First-principles data

Q: What does PBEsol give for interstitial O at the metastable form of the coincidence interface of IrAl(110) with O-terminated α-quartz SiO2(0001) (Γ = 1/1.27 atoms/nm², 10:6 interface supercell, twisted by 0°, SiO2 lattice strained 1.4% and -0.6%) (remark: not checked against measurements; an idealized interface, with no sites tried inside the SiO2; the partner has distorted; the clean interface may be only metastable)?
A: The segregation energy of the most favorable segregation site, with respect to an interstitial site in bulk IrAl (negative for binding) is -3.66 eV.

Task: estimate the rev-vdW-DF2//r²SCAN+rVV10 result for the reaction PH3(g) → PH2* + H* (dissociative adsorption; PH2 goes to the Si atom and H to the P atom) at the two atoms of one dimer (bare Si and bare P) on clean Si(001)-2×1 (2.36 nm² cell) (remark: not checked against measurements).
Answer: product energy referenced to the separated reactants -1.41 eV